Computed values

Within LDA, Ni2GeSi in Pmn21 (remark: doubtful: it includes the strain energy of another functional's geometry) is found to have a formation energy of -0.47 eV per atom. Within GGA-PBE, NaLaSn<sub>2</sub>O<sub>6</sub> in I-42m is found to have a formation energy of -2.02 eV per atom. Within r²SCAN, MnFePtNi in P3m1 (remark: doubtful: it includes the strain energy of another functional's geometry) is found to have a formation energy of 0.10 eV per atom. MoReTe<sub>4</sub> in P-6m2 was studied in revPBE (remark: doubtful: it includes the strain energy of another functional's geometry), where its formation energy equals -0.02 eV per atom. Al<sub>2</sub>B<sub>3</sub>N<sub>4</sub>P in Imm2 was studied in PW91 (remark: doubtful: it includes the strain energy of another functional's geometry), where its formation energy equals -0.79 eV per atom. Within r²SCAN, SrAl2HfO6 in Imm2 (remark: doubtful: it includes the strain energy of another functional's geometry) is found to have a formation energy of -3.40 eV per atom. GaAlN<sub>2</sub> in Cm (Cm order with 56% unlike pairs) was studied in PET-OMAD-S+D3(BJ) (machine-learned potential), where its formation energy equals -1.12 eV per atom. Sr3NbHf2O9 in P4/mmm was studied in GGA-PBEsol (remark: doubtful: it includes the strain energy of another functional's geometry), where its formation energy equals -3.21 eV per atom.